DFT results

When a shorted capacitor of polar (Pca21) HfO2 (001) between Co-ended CoSi2(001) electrodes (8 cation planes thick, fluorite-type CoSi2 strained to fit the film, abrupt single-domain model, polarization counted from cubic fluorite) is calculated with RPBE on r²SCAN+rVV10 geometries (remark: the same calculation in r2SCAN+rVV10 missed its lab check; the electrode is strained by up to 5.6%; includes any change in the interface's bonding), the change in electron Schottky barrier height on polarization reversal (P away from minus toward the electrode) is -1.55 eV.
We ran PBEsol on r²SCAN+rVV10 geometries on a shorted metal-ferroelectric-metal structure of Pca2_1 Hf$_{0.5}$Zr$_{0.5}$O$_2$(001) with W(110) as top and bottom electrodes (monodomain ferroelectric 8 cation layers thick, bcc W strained to be commensurate with it, ordered cation sublattice, sharp interfaces, zero of polarization at cubic fluorite) (remark: the same calculation in r2SCAN+rVV10 missed its lab check; includes any change in the interface's bonding) and found that its change in electron Schottky barrier height on polarization reversal (P away from minus toward the electrode) is -0.44 eV.
We ran LDA on r²SCAN+rVV10 geometries on a short-circuited ZrB$_2$(0001)/Hf$_{0.5}$Zr$_{0.5}$O$_2$(001)/ZrB$_2$(0001) capacitor with a polar Pca2_1 film and B-terminated electrodes (8-cation-plane slab with ordered cations, ZrB$_2$ in the AlB$_2$ structure epitaxially strained to the slab, atomically abrupt contacts, no domain walls, zero of polarization at cubic fluorite) (remark: the same calculation in r2SCAN+rVV10 missed its lab check; includes any change in the interface's bonding) and found that its change in electron Schottky barrier height on polarization reversal (P away from minus toward the electrode) is -0.75 eV.
We ran PBEsol with a finer k-mesh on r²SCAN+rVV10 geometries on a short-circuited TaN(111)/HfO$_2$(001)/TaN(111) capacitor with a polar Pca2_1 film and N-terminated electrodes (8 cation layers thick, TaN (NaCl structure) strained to the film's in-plane lattice, single-domain state, abrupt interfaces, polarization zero at cubic fluorite) (remark: the same calculation in r2SCAN+rVV10 missed its lab check; an electrode reconstructed; includes any change in the interface's bonding) and found that its change in electron Schottky barrier height on polarization reversal (P away from minus toward the electrode) is -1.92 eV.